First-principles data

1. SrSnGe2 [P4/mmm], at 0.5 GPa: r²SCAN lattice parameter a 4.729 Å, c-axis lattice parameter 4.293 Å, density 6.082 g/cm³, ⟨dNN⟩ 3.193 Å, ⟨d⟩ from the Ge site to its 12 NNs 3.243 Å